- amorphous InGaZnO4, Ga atom (bonded to 4 O; 3.70 Å from the defect) at interstitial H (charge +1; as a hydroxyl; nearest metals In at 2.4 Å, In at 2.6 Å, Ga at 2.9 Å, In at 3.0 Å and Ga at 3.1 Å): LAK on r2SCAN geometries (remark: such values missed their lab check; a learned potential made the glass) ⁷¹Ga quadrupolar coupling constant C_Q -11.8 MHz